Computed values

LAK predicts that BiHgRbBr3Cl3 in P1, #1 (remark: doubtful) has a hole mass (harmonic mean over directions) of 4.784 m_e.